DFT results

Formula  Symmetry  Theory  Result
orthorhombic Al1 Lu1 O3  Imma, orthorhombic  HSE06@PBE  calculated band gap 6.41 eV
PtPdSi2  Pmc21  RPBE  DOS within ~0.2 eV of EF 0.239 states/eV per atom